Simulation summary

alpha-Ti(10-10) surface, terminated by Ti over Ti | r2SCAN meta-GGA | surface energy 2.2 J/m2; vs lab value: Ti (P63/mmc): mean surface energy = 1.7 J/m²
TbRuB₂(100) surface in Pnma, #62, terminated by Tb over 2 B | r2SCAN meta-GGA | surface energy 2.3 J/m2
Sr₃CrN₃(0001) surface in P6₃/m, #176, terminated by Sr₃CrN₃ over Sr₃CrN₃ | r2SCAN meta-GGA | surface energy 0.7 J/m2
Hf₃P₂(013) surface in Pnma, #62, terminated by P over P and 2 Hf | r2SCAN meta-GGA | surface energy 1.6 J/m2
La₂NbO₅(101) surface in I4/m, #87, terminated by O over La | r2SCAN meta-GGA | surface energy 0.6 J/m2
Ca₅Sb₃(10-11) surface in P6₃/mcm, #193, terminated by half a plane of Ca over Sb | r2SCAN+rVV10 | surface energy 0.8 J/m2
HoRh₂Si₂(103) surface in I4/mmm, #139, terminated by Rh over Si | r2SCAN meta-GGA | surface energy 1.8 J/m2
YbAgO2 in R-3m, (0001) surface, ending in half a plane of Ag over O | r2SCAN meta-GGA | surface energy 1.2 J/m2
Sr₂Cu(AsO₄)₂(001) surface in C2/m, #12, terminated by O over O and Sr | r2SCAN meta-GGA | surface energy 0.4 J/m2
Sr11In3Ga4 in Fm-3m, (110) surface, ending in 2 In over 2 Sr and 4 Sr | r2SCAN meta-GGA | surface energy 0.5 J/m2
NiIr₂(011) surface in Immm, #71, terminated by half a plane of Ni over Ir | r2SCAN meta-GGA | surface energy 2.8 J/m2
BiInO₄(010) surface in P2/c, #13, terminated by 2 O over In | r2SCAN meta-GGA | surface energy 1.1 J/m2
La₂AgSn₂(001) surface in C2/m, #12, terminated by La over Sn | r2SCAN meta-GGA | surface energy 0.8 J/m2
BaPdS₂(010) surface in Cmcm, #63, terminated by Ba over 2 S | r2SCAN+rVV10 | surface energy 0.6 J/m2
CeGa₂(10-10) surface in P6/mmm, #191, terminated by half a plane of Ce over Ga | r2SCAN meta-GGA | surface energy 1.4 J/m2
PtGaTaO₆(110) surface in P4₂nm, #102, terminated by 3 O over Pt₂Ga₂Ta₂O₆ | r2SCAN meta-GGA | surface energy 1.4 J/m2
Co₂V₂O₅(SeO₃)₂(102) surface in P2₁/m, #11, terminated by O over O, 3 O, O₄Se, Co₂V₂O₂ and Se | r2SCAN+U | surface energy 0.4 J/m2
SrNi₂Sb₂(101) surface in I4/mmm, #139, terminated by half a plane of Sr over Ni | r2SCAN meta-GGA | surface energy 0.8 J/m2
Y₂Ni₂In(110) surface in Cmmm, #65, terminated by Y over Ni | r2SCAN meta-GGA | surface energy 1.5 J/m2
CsCeF5 in P21/c, (10-1) surface, ending in 3 F over 2 F, F, CsCeF3, Cs2Ce2F2, CsCeF3, F, 2 F and 2 F | r2SCAN meta-GGA | surface energy 0.3 J/m2
Yb₃Pd₂Ga₉(100) surface in Immm, #71, terminated by Yb₃Pd₂Ga₉ over Yb₃Pd₂Ga₉ | r2SCAN meta-GGA | surface energy 1.2 J/m2
La₂RhGa(10-1) surface in P2₁/m, #11, terminated by 2 La over Rh | r2SCAN meta-GGA | surface energy 0.7 J/m2
TiPdSi(001) surface in Pnma, #62, terminated by Pd over Si | r2SCAN meta-GGA | surface energy 2.2 J/m2
perovskite YCrO₃(100) surface, terminated by 2 O over Y | r2SCAN+U | surface energy 1.8 J/m2
K2Zn(NH2)4 in P-1, (001) surface, ending in H over H | r2SCAN meta-GGA | surface energy 0.1 J/m2
Hg₄Te₃Se(110) surface in Pmn2₁, #31, terminated by HgSe over HgTe | r2SCAN+rVV10 | surface energy 0.2 J/m2
thortveitite-type Mg2As2O7 in C2/m, (110) surface, ending in 2 O over Mg | r2SCAN meta-GGA | surface energy 0.6 J/m2
Ca₃Al₂As₄(110) surface in C2/c, #15, terminated by Ca over As | r2SCAN meta-GGA | surface energy 0.8 J/m2
Sc₄PdPt₂(01-12) surface in R-3m, #166, terminated by half a plane of Pd over 2 Sc | r2SCAN meta-GGA | surface energy 1.3 J/m2
CaAl₄(101) surface in I4/mmm, #139, terminated by half a plane of Ca over Al | r2SCAN meta-GGA | surface energy 0.8 J/m2
rock salt CaSe(110) surface, terminated by half a plane of CaSe over CaSe | r2SCAN+rVV10 | surface energy 0.8 J/m2
rossite (CaV₂O₆·4H₂O), (011)-oriented surface, terminated by H over H (out of OH), OH₂ (out of O₂H₂), O (out of O₂H₂), H, O (out of OH), OH and Ca | r2SCAN meta-GGA | surface energy 0.3 J/m2